## CaSn [Cmcm]
LDA results
density of states N(E) averaged over approximately E<sub>F</sub> ± 0.2 eV: 0.500 states/eV per atom